Q: What does HSE06 give for the (1 1 1) face of cubic spinel ZnIn₂O₄ (terminated by a half-occupied layer of In over Zn, from the bulk band edges)?
A: The ionization potential is 5.9 eV.

Q: What does r²SCAN give for the (0001) face of Nb₁₀Si₆C [P3̄1m] (terminated by 2 Nb over Nb₃Si₃)?
A: The electron work function is 3.1 eV.

Task: estimate the r²SCAN with HSE06 band edges result for a Mg self-interstitial (Mgᵢ) in Mg₂CdO₃ [P3̄m1] (at the chemical potential limit most favorable to the defect) (remark: further charges may be stable).
Answer: E_f(q = +2, E_F = E_VBM) 1.42 eV, E_f(q = +1, E_F = E_VBM) 4.22 eV and E_f(q = 0, E_F = E_VBM) 7.43 eV

Task: estimate the r²SCAN+rVV10 result for CdInI₃ [C2/m].
Answer: energy above hull (E_hull) 53 meV atom⁻¹, cohesive energy (E_coh) 2.25 eV atom⁻¹, mass per unit volume 5.04 g/cm3 and formation energy per atom including spin-orbit coupling -0.567 eV atom⁻¹

Q: What does r²SCAN+rVV10 with HSE06 band edges give for Pm substituting for Au (PmAu) in AuAlTe₂ [Ibam] (at the chemical potential limit most favorable to the defect) (remark: further charges may be stable)?
A: The E_f(q = +2, E_F = E_VBM) is 0.82 eV and the E_f(q = +1, E_F = E_VBM) is 1.67 eV.

Task: estimate the HSE06 result for the (1 0 3) face of Ba₂TeF₂ [I4/mmm] (terminated by F over Ba, from the bulk band edges).
Answer: electron affinity (EA) 0.9 eV

Q: What does r²SCAN with HSE06 band edges give for C substituting for N (CN) in BeGeN₂ [Pna2₁] (Wyckoff position 4a (0.09, 0.63, 0.39))?
A: The ZPL energy for electron capture by the 0 charge state is 3.44 eV, the lattice reorganization energy λ (e⁻ capture, initial q = 0) is 0.83 eV, the average phonon energy for electron capture in charge state 0 is 84 meV, the lower limit of the Huang-Rhys parameter for electron capture at q = 0 is 9.9, the classical barrier height E_b for radiationless electron capture at defect charge 0 is 2.04 eV and the emission maximum assuming radiative electron capture by a center of charge 0 is 2.61 eV.

Q: What does HSE06 give for S substituting for O (SO) in corundum-type In₂O₃ (remark: further charges may be stable)?
A: The charge-state transition level (4+/2+) referenced to the VBM is 1.14 eV, the charge-state transition level (4+/2+) under the CBM is 1.59 eV, the charge-state transition level (2+/0) referenced to the VBM is 1.36 eV and the charge-state transition level (2+/0) under the CBM is 1.38 eV.

Task: estimate the r²SCAN result for the Sn–Sr complex (SnHf–SrHf) in monoclinic HfO₂.
Answer: metastable charge-state transition level (−/2−) referenced to the VBM 0.68 eV and metastable charge-state transition level (2−/3−) referenced to the VBM 4.50 eV

Q: What does r²SCAN+rVV10 give for a self-trapped hole in C4H2Cl2N4O2 [C2/c]?
A: The polaron binding energy is 0.08 eV, the level energy relative to the VBM (E − E_VBM) is 0.36 eV and the structural distortion energy ΔE_dist is 0.28 eV.

Q: What does r²SCAN give for the (101̄0) face of hexagonal Laves phase MgCo₂ (terminated by Mg₂Co over 2 Co)?
A: The isotropic surface stress f (tensile positive) is 1.0 N/m.

Task: estimate the r²SCAN+rVV10 with HSE06 band edges result for Eu substituting for Zn (EuZn) in Zn₄Te₃Se [P4̄3m] (at the chemical potential limit most favorable to the defect).
Answer: formation energy for E_F in the middle of the band gap 1.86 eV

Q: What does r²SCAN with HSE06 band edges give for Li substituting for Ca (LiCa) in Ca₂AgBiS₄ [Fmm2] (at the chemical potential limit most favorable to the defect) (remark: further charges may be stable)?
A: The formation energy for E_F in the middle of the band gap is -0.15 eV.

Task: estimate the r²SCAN with HSE06 band edges result for S substituting for As (SAs) in Ti₂RhIrAs₂ [Pm] (Wyckoff site 1b, x = 0.12, y = 0.5, z = 0.88) (remark: further charges may be stable).
Answer: zero-phonon line (ZPL) for hole capture at q = 0 1.44 eV, reorganization energy for hole capture by the q = 0 defect 0.04 eV, peak photon energy emitted if hole capture by the 0 charge state is radiative 1.41 eV and emission FWHM at 300 K for hole capture in charge state 0 0.10 eV

Q: What does r²SCAN with HSE06 band edges give for N substituting for Se (NSe) in Be₂TeSe [I4̄2d]?
A: The charge-state transition level (0/−) referenced to the VBM is 0.10 eV and the charge-state transition level (0/−) under the CBM is 2.86 eV.

Task: estimate the r²SCAN result for the (1 0 1) face of Nb₅Si₃ [I4/mcm] (terminated by a half-occupied layer of Nb over Si).
Answer: mean specific surface energy 2.67 J m⁻² and average isotropic surface stress (positive = tensile) 2.2 N/m